formula & space group & case & functional & ionization potential [eV] \\
\hline
La2NiO4 & Cmce & (001) surface, ending in half a plane of O over O, from the bulk band edges & HSE06 & 5.57 \\
MoGd₆O₁₂ & R3̄ & (112̄0) slab, terminated by Gd over O, from the bulk band edges & r²SCAN & 3.97 \\
CdCu₂SiSeS₃ & Cm & (111) slab, terminated by S over Si, from the bulk band edges & r²SCAN & 5.34 \\
CdAg₂SiSeS₃ & Cm & (110) slab, terminated by half a layer of Se over Ag, from the bulk band edges & HSE06 & 6.65 \\